crystal, case, functional, remark, quadrupole coupling C_Q of ¹⁷O [MHz], field-gradient asymmetry η
non-crystalline In–Ga–Zn oxide with [In]:[Ga]:[Zn] = 1:1:4, "O atom (bonded to 2 Ga and 1 Zn; 1.82 Å from the defect) at interstitial H (charge -1; as a hydroxyl; nearest metals Ga at 2.4 Å, Ga at 2.6 Å, Ga at 2.6 Å, Zn at 2.7 Å and Zn at 2.8 Å)", r2SCAN meta-GGA, "such values missed their lab check; a learned potential made the glass; it may ionize in a larger cell; metals trap two of the electrons, and in HSE06 such forms are almost never as stable as charge +1; includes a lasting rearrangement of the glass", 4.63, 0.32